As measured, BiFeO3 (R3c) has an ordered moment of 3.7 μB (perovskite, for Fe, neutron diffraction).
Q: What does vdW-DF-C09 give for rhombohedral BFO (No. 161)?
A: The directionally averaged hole effective mass (harmonic mean) is 2.927 m₀ and the largest single-site spin moment (m$_{max}$) is 3.642 Bohr magnetons.